Computed values

NiHf₂ [I4/mcm, #140]; r2SCAN; formation energy -0.32 eV atom⁻¹
IrIn₆O₁₂ [R3̄, #148]; r2SCAN; formation energy -1.59 eV atom⁻¹